Simulation summary

[mBEEF] Ta3Nb3Ru2 (I4mm, #107): electronic DOS in a window of about ±0.4 eV centered on the Fermi energy = 0.595 states/eV per atom, mixing energy relative to Ta3Ru and Nb3Ru in the P4/mmm structure = 6.869 meV per atom
[DFT-LDA] SO2 (P21), at 3 GPa (remark: doubtful: it relaxed to a cell whose proportions differ from the given one's by over 8%): calculated lowest direct band-gap energy E_dir = 1.760 eV
[r2SCAN meta-GGA] RbKNa2Se2 (P4mm, #99): ε(0) = 8.1
[r2SCAN+SOC] LaRh2Si2C (I4/mmm, #139): formation energy = -0.93 eV per atom
[DFT (PBEsol)] ScZnGaO4 (Imma, #74): lowest zone-centre optic mode frequency (negative when imaginary) = 107.6 cm^-1, average ε_∞ = 4.461, average κ_L at 300 K = 12.81 W/(m K), isotopically pure lattice thermal conductivity κ_pure at 300 K, averaged over x, y and z = 12.92 W/(m K), long-wavelength index of refraction (isotropic average) = 2.112
[PET-OMAD-S (machine-learned potential)] In2VAsO8 (Amm2, #38): average κ_L at 300 K = 8.187 W/(m K), isotopically pure lattice thermal conductivity κ_pure at 300 K, averaged over x, y and z = 8.193 W/(m K)
[PET-OMat-S (machine-learned potential)] HfIn2Sn (I-4m2, #119): elastic stiffness coefficient c44 = 18.80 GPa, Poisson's ratio from the Hill-averaged bulk and shear moduli = 0.360, polycrystalline P-wave velocity = 3.311 km s⁻¹, S-wave velocity of the polycrystalline material = 1.551 km s⁻¹, Debye temperature (elastic) = 182.5 K
[GFN1-xTB (tight binding)] Si5Ge3 (Cm, #8): V/N = 22.9 A^3/atom
[HISS+SOC] In2Te (R-3m, #166), at 6 GPa: calculated energy band gap = 0.00 eV
[HSE06 hybrid DFT] PtCoO2 (R-3m, #166), -1.5% biaxial strain in the (10-10) plane: lowest zone-centre optic mode frequency (negative when imaginary) = 171.4 cm^-1
[r2SCAN meta-GGA] Sb4AlNAs4 (I-4, #82): crystallographic density D_x = 5.510 g/cc, average nearest-neighbor distance = 2.349 Å, a-axis lattice constant = 8.283 Å, length of lattice vector c = 7.272 Å, mean distance d_avg of the 4 nearest atoms from the Al site = 2.453 Å
[r2SCAN meta-GGA] Sc2SbS (R3m, #160): crystallographic density D_x = 4.611 g/cc, average nearest-neighbor distance = 2.769 Å, a-axis lattice constant = 3.830 Å, length of lattice vector c = 20.73 Å, mean distance d_avg of the 6 nearest atoms from the S site = 2.754 Å
[DFT (PBEsol)] In4AsPBi2 (I-4, #82), +0.75% biaxial strain in the (001) plane: lowest zone-centre optic mode frequency (negative when imaginary) = 30.86 cm^-1
[r2SCAN meta-GGA] Ti3Nb2Pd (P4/mmm): bulk resistivity × MFP, c direction = 21.53 10⁻¹⁶ Ω m²
[DFT (PBEsol)] CsSiS3 (P-1, #2): Debye temperature (elastic) = 215.4 K
[HSE06+D3(BJ)] LuBrI2 (P21/m): calculated lowest direct band-gap energy E_dir = 3.377 eV
[DFT (PBEsol)] Rb3ClBr2 (P-3m1, #164): elastic stiffness coefficient c13 = 11.90 GPa, elastic stiffness coefficient c33 = 20.55 GPa, elastic stiffness coefficient c44 = 11.73 GPa, Poisson's ratio from the Hill-averaged bulk and shear moduli = 0.286, polycrystalline P-wave velocity = 2.748 km s⁻¹, S-wave velocity of the polycrystalline material = 1.505 km s⁻¹
[r2SCAN meta-GGA] Sn2PbGeSe2Te2 (Pm, #6): m_h* (harmonic average over directions) = 0.377 m₀
[optB88-vdW] Sc4HfRu (P4/mmm): formation energy = -0.24 eV per atom
[HSE03] VTiCN (R-3m, #166): electronic DOS in a window of about ±0.2 eV centered on the Fermi energy = 0.358 states/eV per atom
[r2SCAN meta-GGA] In2Ga2AlSb5 (Imm2, #44): crystallographic density D_x = 5.315 g/cc, average nearest-neighbor distance = 2.693 Å, a-axis lattice constant = 4.460 Å, lattice parameter b = 22.34 Å, length of lattice vector c = 6.303 Å, mean distance d_avg of the 4 nearest atoms from the Sb site = 2.734 Å
[DFT (PBEsol)] BaAu2ZnGa (I-4m2): compression modulus = 70 GPa
[DFT (PBEsol)] KLu2TaO6 (C2/m, #12): formation energy = -3.10 eV per atom
[MACE-MPA-0+D3(BJ) (machine-learned potential)] Ba2CuAgCd2S5 (Cm), +0.75% biaxial strain in the (001) plane (remark: without LO-TO splitting): highest optical phonon frequency at Γ = 289 cm^-1
[TM] Mg3GeS4 (I-42m, #121): m_h* (harmonic average over directions) = 0.899 m₀
[DFT (PBEsol)] Zr2W3Al (R-3m): calculated energy band gap = 0.00 eV
[DFT (PBEsol)] HgPdAu6 (I4/mmm): lowest zone-centre optic mode frequency (negative when imaginary) = 53.11 cm^-1
[vdW-DF2] Sn5S2Te3 (Cm, #8), +2% biaxial strain in the (001) plane (remark: doubtful: it relaxed to a cell whose proportions differ from the given one's by over 8%; without LO-TO splitting): highest optical phonon frequency at Γ = 208 cm^-1
[SevenNet-l3i5 (machine-learned potential)] Nb5Cr (Cmmm, #65), -3.6% biaxial strain in the (010) plane, other dimensions held: elastic strain energy = 54.96 meV per atom, ⟨σ_∥⟩ (tension positive) = -14.88 GPa
[DFT (PBEsol)] InVO4 (Cmcm): average ε_∞ = 4.138, long-wavelength index of refraction (isotropic average) = 2.034
[HISS] 1T-VSe2 (P-3m1): largest local magnetic moment (spin contribution) = 1.786 μ_B
[DD-RSH-CAM] C2H3AgClN (P2_1/m, #11): calculated lowest direct band-gap energy E_dir = 6.216 eV